First-principles data

1. LiAgSn2F10·2H2O [P1]: HSE06 calculated Eg (direct) 4.13 eV, calculated Eg^SOC 3.85 eV
2. NbSeF2 [Cmmm]: r2SCAN+rVV10 formation energy from the elements -2.4 eV per atom